r2SCAN predicts that Sm4MgRu in F-43m, No. 216 has a volume of 28.1 Å³/atom.
HSE06 predicts that Ti4Sb2Se3S8 in P-1, No. 2 has a calculated band gap of 0.66 eV.
HSE06 predicts that ZnTcO3F3 in R3, No. 146 has a calculated band gap of 3.90 eV.
r2SCAN gives Gd8Cr7O24 in P-1, No. 2 (remark: the magnetic order is undecided) a net magnetic moment of 0.72 μB/atom.
r²SCAN+rVV10 gives RaO2 in I4/mmm, No. 139 a volume of 17.8 Å³/atom.
HSE06 predicts that Ag3Al5S9 in P1, No. 1 has a calculated least direct gap of 3.03 eV.
r2SCAN gives the NiIr2O6(02-21) surface in P321, No. 150 a surface energy of 1.78 J/m2.
r2SCAN predicts that Sc6Hf4C8Te in P2/m, No. 10 has a shear modulus of 71 GPa and a Young's modulus of 177 GPa.